Ru at the Σ7 (321)[-111] symmetric tilt grain boundary in bcc Mo, substituting for Mo 0.8 Å from the boundary plane, one solute atom per 0.93 nm² by r2SCAN meta-GGA (remark: this method missed its lab check) => segregation energy from a substitutional site in bulk Mo (negative if bound) -0.55 eV